Simulation summary

## Ti2CdO5 in Cmcm
DFT (r2SCAN) results
static k value: 31.2

## In2Cu2Pd5 in Cmcm
DFT (r2SCAN) results
incompressibility: 157 GPa

## zinc germanium nitride (ZnGeN2) in I-42d
r2SCAN+rVV10 results
computed band gap Eg: 2.05 eV
measured: ZnGeN2 (Pna21): band gap = 3.4 eV (vapor-liquid-solid grown, photoluminescence)

## In2ZnO2F4 in P42/mnm
r2SCAN+rVV10 results
incompressibility: 136 GPa

## NiAs-type beryllium telluride
r2SCAN, from the optical spectrum results
plasma frequency of the Drude term: 2.45 eV

## Si6As8Se3 in P31m
r2SCAN+D4 results
incompressibility: 27 GPa

## SnBrF (010) surface in Pna21
DFT (r2SCAN) results
specific surface energy: 0.06 J m-2

## sulvanite-type copper vanadium telluride (100) surface
DFT (r2SCAN) results
ionization potential (IP): 4.40 eV

## Pt5AsSe3 in Pc
DFT (r2SCAN) results
incompressibility: 148 GPa

## calcite lutetium borate, temperature: 300
Boltzmann equation in the hybrid HSE06 results
average lattice thermal conductivity at 300 K from the Boltzmann transport equation (HSE06): 9.55 W m⁻¹ K⁻¹
lowest directional lattice thermal conductivity at 300 K from the Boltzmann transport equation with HSE06: 9.29 W m⁻¹ K⁻¹
max/min LTC anisotropy at 300 K (DFT-HSE06 + BTE): 1.08
average phonon linewidth-to-frequency ratio at 300 K from the Boltzmann transport equation with HSE06: 1.62 %
coherence fraction κC/κL at 300 K (HSE06, BTE): 2.26 %

## Bi3In4 in I-43d
r2SCAN+rVV10 results
average volume per atom: 29.1 Å³ per atom

## SnPd4As in Pnma
DFT (r2SCAN) results
G: 36 GPa
Young's modulus: 101 GPa

## MnGa2GeN4 in I-42m
r2SCAN+rVV10 results
incompressibility: 187 GPa

## Rh2GaFeO6 in Pc
r2SCAN+U with independent particles and r2SCAN+U's gap, at long wavelengths results
Δn(ω→0) in the IPA: 0.175
n(0) (IPA): 3.03

## Fe25Hf11Ge12 in P4/mmm
DFT (r2SCAN) results
largest atomic magnetic moment: 2.64 Bohr magnetons
saturation magnetic polarisation Js: 0.00 T
absolute spin polarisation at the Fermi level: 0.00 %
ferromagnetic stabilization energy relative to the lowest competing magnetic order: -19 meV per magnetic atom

## Co2CdBa3O6 in C2, temperature: 500, grain: 50
r2SCAN+U results
4-phonon to total scattering rate ratio τ_4ph⁻¹/τ_tot⁻¹ for heat-carrying modes (phonon BTE, r2SCAN+U, 500 K): 23.0 %
MFP above which phonons contribute half of κL at 500 K from the Boltzmann transport equation with r²SCAN+U: 10.2 nm